Computed values

F$_8$InLi$_2$Ni in Cmmm, orthorhombic (at 3 GPa) was studied in GGA-PBEsol (remark: doubtful), where its electron band mass equals 2.94 m_e.
GeMg$_4$N$_8$Sn$_3$ in P1, triclinic was studied in GGA-PBEsol, where its electron band mass equals 0.17 m_e.
Within HSE06+D3(BJ), α-Bi$_2$O$_5$Se (+1.8% shear strain between [001] and [100]) (remark: doubtful) is found to have an electron band mass of 0.65 m_e.
Within LDA, ordered KBr$_{0.5}$I$_{0.5}$ in P4/mmm, tetragonal is found to have an electron band mass of 0.32 m_e.
Within r2SCAN+D3(BJ), silver(I) cyanide (AgCN) in R3m, rhombohedral (+1% biaxial strain in the (11-20) plane, other dimensions held) (remark: doubtful: it relaxed to a cell whose proportions differ from the given one's by over 8%) is found to have an electron band mass of 0.61 m_e.
Within GGA-PBEsol, O$_7$Sn$_2$Ta$_2$ in C2/m, monoclinic (+3% biaxial strain in the (001) plane, other dimensions held) is found to have an electron band mass of 1.04 m_e.
CdPbSe$_2$ in P6$_3$mc, hexagonal (-4.5% uniaxial strain along [11-20]) was studied in GGA-PBEsol, where its electron band mass equals 0.25 m_e.
C$_4$H$_3$Cl$_2$NS in P2$_1$/c, monoclinic (at 6 GPa) was studied in MS2, where its electron band mass equals 1.20 m_e.